According to r²SCAN, N on O's site next to Ti on Ga's site in β-Ga2O3 (space group C2/m) (charge 0, on the O site with 3 Ga at 1.84 to 1.94 Å and the Ga site with 6 O at 1.94 to 2.07 Å, atom: Ga with 1 N at 1.85 Å and 3 O at 1.85 to 1.88 Å, 1.9 Å from the defect) has a Bader charge of Ga (ground state) of 1.84 e and a change in the Bader charge of Ga (from the perfect crystal) of -0.07 e. At the r²SCAN level, a F<sub>O</sub>-Mg<sub>Sc</sub> pair in bixbyite scandium(III) oxide (defect charge 0, at the Sc position coordinated by 6 oxygen atoms at 2.12 Å) shows a Bader charge of O (mean over 2 atoms 3.2 Å from the defect's centre) of -1.38 e, a Bader charge of O (mean over 2 atoms 3.5 Å from the defect's centre) of -1.38 e, a Bader charge of Sc (mean over 2 atoms 4.0 Å from the defect's centre) of 2.07 e and a Bader charge of O (one atom 4.9 Å from the defect's centre) of -1.37 e.